Simulation summary

[DFT-r2SCAN] MgHgGeSiAsP3 (P1): formation enthalpy = -0.25 eV atom⁻¹
[DFT-r2SCAN] In3GaO6 (Pnma): formation enthalpy = -1.87 eV atom⁻¹